With GGA-PBEsol, we obtain for platinum replacing iridium in Rh$_3$IrCa$_2$ (R$\bar{3}$m) (1 of 4 replaced) a substitution energy of -0.97 eV. With GGA-PBEsol, we obtain for SrBa$_3$Si$_8$ (P$\bar{3}$m1) a density of states within about 0.4 eV of the Fermi level of 0.312 states/eV per atom, a shear modulus (Hill average) of 39.54 GPa, a Young's modulus (Hill average) of 96.12 GPa, an elastic constant C11 of 125.7 GPa, an elastic constant C12 of 38.62 GPa and an elastic constant C13 of 30.97 GPa. Calculations on silicon replacing germanium in NiCoGe$_4$ (Fmmm) (1 of 16 replaced) with HSE yield a density of states within about 0.4 eV of the Fermi level of 0.248 states/eV per atom. Calculations on Sc3PtGa5 (P-62m) with r²SCAN yield a lattice constant a of 6.646 Å and a lattice constant c of 4.094 Å. With GGA-PBEsol, we obtain for a (100) slab of Al$_4$InSb$_5$ (I$\bar{4}$) (19.7 Å slab) an ionization energy of 4.80 eV. Calculations on the (001) surface of PaCl4 (I41/amd) (5.6 Å film) with GGA-PBEsol yield a mean distance to the nearest neighbour of 2.611 Å, a distance between the film's outermost nuclei of 4.546 Å and a shortest distance between two atoms of 2.503 Å. Calculations on a neutral aluminum-on-gallium antisite defect in AlGaSSe$_2$ (Cc) (30-atom host supercell, chemical potentials taken from the elemental phases) with r²SCAN yield a formation energy of -0.86 eV. With HISS+SOC, we obtain for a (100) slab of IrZrSi (Pnma) (6.5 Å slab) a density of states within about 0.2 eV of the Fermi level of 0.490 states/eV per atom. Calculations on a (11$\bar{2}$0) slab of BiInAu (P3m1) (4.7 Å slab) with GGA-PBEsol yield a work function of 4.04 eV. With HSE, we obtain for a (010) slab of CsBr$_3$ (Pnma) (9.8 Å slab) a computed band gap of 3.39 eV. With MACE-MPA-0 (machine-learned potential), we obtain for Ir$_3$CoNb$_4$ (Pm) (remark: doubtful: the cell and its end members may not have kept one structure) an energy of mixing from NbCo and NbIr in the Pnma structure of 12.62 meV/atom. Calculations on lead replacing aluminum (site 1 of 3) in Al$_4$ZnAg$_3$Sr$_2$ (P$\bar{4}$m2) (doped with 25% lead) with GGA-PBEsol yield a density of states within about 0.4 eV of the Fermi level of 0.459 states/eV per atom. With GGA-PBEsol, we obtain for Mg$_4$AsSe$_2$I (I$\bar{4}$) (remark: doubtful) a hole mass (harmonic mean over directions) of 0.989 m_e. With HSEsol, we obtain for InLa$_4$Cl$_5$ (P$\bar{1}$) a density of states within about 0.4 eV of the Fermi level of 0.374 states/eV per atom. Calculations on PbTi$_8$Si$_3$N$_4$ (R$\bar{3}$m) with GGA-PBEsol yield a bulk modulus of 172 GPa. Calculations on a (100) slab of NiNaO$_2$ (Pmmn) (8.4 Å slab) with HSE yield a magnetic moment of 0.42 μB per atom.